Calculated properties

* Sc₃MgO (Cm, #8): r2SCAN interband imaginary permittivity ε″ at 0.5 eV 49, interband imaginary permittivity ε″ at 0.75 eV 40, interband imaginary permittivity ε″ at 1 eV 31, interband imaginary permittivity ε″ at 1.25 eV 28, interband imaginary permittivity ε″ at 1.5 eV 22, interband imaginary permittivity ε″ at 2 eV 15
* Mg₂Ag₅Au₅ (C2/m, #12): r2SCAN interband imaginary permittivity ε″ at 0.5 eV 101, interband imaginary permittivity ε″ at 0.75 eV 64, interband imaginary permittivity ε″ at 1 eV 29, interband imaginary permittivity ε″ at 1.25 eV 16, interband imaginary permittivity ε″ at 1.5 eV 9.7, interband imaginary permittivity ε″ at 2 eV 4.6